Compound & Case & Theory & Remark & Axial hyperfine parameter b of ⁹¹Zr (defined by A∥ = a + 2b) [MHz] \\
\hline
monoclinic ZrO2 & sulfur atom occupying an oxygen lattice site, charge -1, spin 1/2, on the O site with 3 Zr at a mean 2.09 Å, about C1 symmetry, nucleus: Zr with 6 O at 2.15 to 2.29 Å and 1 S at 2.42 Å, with the most spin & r2SCAN on HSE06 geometries & hardly checked against measurements for such a metal; the orbital term is left out, and may be large; the isotropic part lacks core polarization; in a test radical the isotropic part was over 25% off the all-electron value & 7.47 \\